Computed values

Calculations on triclinic NbO6SbTi (space group P-1) with r2SCAN yield an electrons per atom (filled shells, Sb 5p) of 1.4, a band centre from the valence band top (filled shells, Sb 5p) of -3.62 eV, an electrons per atom (filled shells, O 2p) of 4.9 and a band centre from the valence band top (filled shells, O 2p) of -2.98 eV.

With r2SCAN, we obtain for tetragonal Hf3Te (space group I-4) a states at the Fermi level of 0.58 per eV per atom.

Calculations on monoclinic O12P4Sb (space group P21) with r2SCAN yield an electron mass (along b) of 2.9 m_e, an electron mass (at 19° from the normal to the bc plane) of 4.9 m_e and an electron mass (at 19° from c) of 18 m_e.

Calculations on monoclinic GeRhSe4 (space group C2/m) with r²SCAN+rVV10 yield a volume of 20.6 Å³/atom.

Calculations on tetragonal FeLaMnP2 (space group I-4m2) with r2SCAN yield a bulk modulus of 81 GPa.

Calculations on ScHf2NbN4 (space group P2/m) with r2SCAN yield a states at the Fermi level of 0.32 per eV per atom.

With r²SCAN+rVV10, we obtain for SrCaMgSbAs (space group Cmc21) an electrons per atom (filled shells, Sb 5s) of 1.8, a band centre from the valence band top (filled shells, Sb 5s) of -8.72 eV, an electrons per atom (filled shells, Sb 5p) of 5.0, a band centre from the valence band top (filled shells, Sb 5p) of -1.70 eV, an electrons per atom (filled shells, As 4s) of 1.8 and a band centre from the valence band top (filled shells, As 4s) of -10.07 eV.

With r2SCAN, we obtain for cubic AgBiLi2 (space group F-43m) a shear modulus of 17.7 GPa, a Young's modulus of 46.8 GPa, a Poisson ratio of 0.32, a density of 7.01 g/cm³, a hydrostatic bulk modulus of 44.2 GPa and a universal anisotropy index of 9.8.

With r2SCAN, we obtain for TiRh4Pt4 (space group Cm) a shear modulus of 123 GPa, a Young's modulus of 320 GPa, a Poisson ratio of 0.30, a density of 15.8 g/cm³, a hydrostatic bulk modulus of 265 GPa and a universal anisotropy index of 0.39.

With r2SCAN, we obtain for YNi2Ga (space group Pmma) a mean Bader basin volume (Y) of 15.4 Å³, a mean Bader basin volume (Ni) of 14.0 Å³ and a mean Bader basin volume (Ga) of 20.7 Å³.

Calculations on rhombohedral KS2Tb (space group R-3m) with r²SCAN+rVV10 yield a mean electron mass of 0.55 m_e.

Calculations on tetragonal Ir2NiSc (space group P4/mmm) with r2SCAN yield an elastic constant (C11) of 353 GPa, an elastic constant (C12) of 160 GPa, an elastic constant (C13) of 184 GPa, an elastic constant (C33) of 298 GPa, an elastic constant (C44) of 142 GPa and an elastic constant (C66) of 154 GPa.

With r2SCAN, we obtain for tetragonal ordered ScMg0.2Zn0.8 (space group P4/mmm) an elastic constant (C11) of 109 GPa, an elastic constant (C12) of 52.4 GPa, an elastic constant (C13) of 62.0 GPa, an elastic constant (C33) of 78.9 GPa, an elastic constant (C44) of 71.1 GPa and an elastic constant (C66) of 58.8 GPa.

Calculations on tetragonal BaNa3O8 (space group I4/mmm) with HSE06 yield a calculated gap of one spin of 4.64 eV.

Calculations on AcPtGeO6 (space group P312) with r2SCAN yield a states at the Fermi level of 0.25 per eV per atom.

With r²SCAN+rVV10, we obtain for trigonal BaCl9Cs3Hg2 (space group P-3m1) an electrons per atom (filled shells, Cs 5p) of 6.0, a band centre from the valence band top (filled shells, Cs 5p) of -6.68 eV, an electrons per atom (filled shells, Ba 5p) of 6.0, a band centre from the valence band top (filled shells, Ba 5p) of -10.89 eV, an electrons per atom (filled shells, Hg 5d) of 10 and a band centre from the valence band top (filled shells, Hg 5d) of -5.33 eV.

With r²SCAN+U, we obtain for monoclinic Mg2MnO8P2 (space group P21/c) a largest spin moment within a sphere of 4.26 μB, a mean spin splitting in the top 1 eV of filled states of 0.006 eV, a mean spin splitting in the bottom 1 eV of empty states of 0.014 eV and a best other order less best altermagnet of 0.3 meV per magnetic atom.

With r2SCAN, we obtain for tetragonal In5Mg4Sc (space group P4/mmm) a mean Bader charge (Sc) of 1.23 e, a mean Bader charge (Mg) of 1.44 e and a mean Bader charge (In) of -1.40 e.

Calculations on the 237Np Mössbauer resonance in monoclinic Cl6Cu2Np (space group P21/c) with r²SCAN+rVV10 yield an isomer shift against NpAl2 (Np) of 1 mm/s.

With r2SCAN, we obtain for orthorhombic BaGa6Mg2 (space group Immm) a quadrupole coupling size (Mg) of 4.24 MHz and a highest NQR line (Mg) of 1.26 MHz.

Experimentally, Bi2Ti4O11 (C2/c) has an optical gap of 3.24 eV (monoclinic, powder, UV-Vis diffuse reflectance). Calculations on Bi2Ti4O11 (space group C2/c) with HSE06 yield a calculated band gap of 3.60 eV.

Calculations on orthorhombic Au2Sr3Zn9 (space group Immm) with r2SCAN yield a resistivity times mean free path along worst axis of 22.6 ×10⁻¹⁶ Ω m².

Calculations on hexagonal LaSc3 (space group P-6m2) with r2SCAN yield a Neel temperature of 144 K, a mean field temperature of 209 K, a Curie Weiss temperature of 74 K, a magnon bandwidth of 209 meV, a fastest magnon speed of 29 km/s and a slowest magnon speed of 24 km/s.

With r2SCAN, we obtain for tetragonal Cu2Ge4HfZr (space group P4mm) an electrons per atom (filled shells, Ge 4s) of 1.4, a band centre from the Fermi level (filled shells, Ge 4s) of -8.74 eV, an electrons per atom (filled shells, Ge 4p) of 2.9 and a band centre from the Fermi level (filled shells, Ge 4p) of -3.21 eV.

Calculations on tetragonal AsNi6Sn (space group P4/mmm) with r2SCAN yield a nearest neighbours (Ni–As) of 2.49 Å, a nearest neighbours (Ni–Ni) of 2.49 Å and a nearest neighbours (Ni–Sn) of 2.56 Å.

With r2SCAN, we obtain for monoclinic InZn (space group P21/m) a mean Bader charge (Zn) of -0.18 e and a mean Bader charge (In) of 0.18 e.

With r²SCAN+rVV10, we obtain for orthorhombic LiTe3ThTl (space group Cmcm) an energy of formation of -1.10 eV/atom.

With r²SCAN+U, we obtain for gammaII-Li2MnO4Si an energy above hull of 0.0 meV/atom and a density of 3.16 g/cm³.

Calculations on rhombohedral AgRhS2 (space group R-3m) with r2SCAN yield a gap slope with pressure of 3.2 meV/GPa, a calculated gap slope with log volume of -0.30 eV, a calculated least direct gap slope with log volume of 0.29 eV and a hydrostatic bulk modulus of 94.0 GPa.

With r2SCAN, we obtain for tetragonal Mn5Nb4V (space group P4/mmm) a plasma frequency of 3.23 eV, a rms Fermi velocity of 3.12 ×10⁵ m/s, a resistivity times mean free path of 17.3 ×10⁻¹⁶ Ω m², a lowest plasma frequency of 1.45 eV, a highest plasma frequency of 3.82 eV and a resistivity times mean free path along best axis of 12.5 ×10⁻¹⁶ Ω m².

Calculations on cubic CaCu3Ir4O12 (space group Im-3) with r2SCAN yield a log moment slope with log volume of 1.83 and a hydrostatic bulk modulus of 242 GPa.

With r²SCAN+rVV10 shifted to the HSE06 gap, we obtain for Rb2LiCuCl4 (space group Fddd) a refractive index at long wavelengths of 1.65, an electronic permittivity of 2.71, a refractive index at 589 nm of 1.67, a birefringence at long wavelengths of 0.017, a birefringence at 589 nm of 0.018 and a Abbe number of 46.